## SnSi2C3 (space group P3m1)
RPBE+D3 results
V/N: 12.7 Å^3/atom